According to DFT-r2SCAN, the fcc Rh(111) / 7 atomic planes of N-terminated rock-salt TaN(111) / fcc Rh(111) junction (listed from the bottom up, matched at 4:3:4 surface cells, strained by up to 0.1%, each crystal's close-packed rows turned from the last one's by 30° then 30°, the two leads aligned) (remark: an idealized interface; a layer is distorted or partly rebuilt) has an interplanar separation across the lower Rh/TaN interface of 2.73 Å, a nearest-neighbor Rh-N distance (shortest) across the lower TaN/Rh interface of 3.18 Å and a nearest-neighbor Rh-Ta distance (shortest) across the lower TaN/Rh interface of 2.67 Å. According to DFT-r2SCAN, the fcc Rh(111) / Mo-terminated A15 Mo3Si(001) junction (bottom-to-top order, 15:4 surface-cell match, maximum strain 1.4%, 14° twist between close-packed rows of successive crystals) (remark: an idealized interface; the two crystals' first layers interlock) has a d_int between the lower Rh and the upper Mo3Si of 0.08 Å.